Computed values

1. monoclinic Ba3Mg2As4 (C2/m): r²SCAN+rVV10 average self-force constant of Ba 62 N/m, average self-force constant of Mg 82 N/m, average self-force constant of As 87 N/m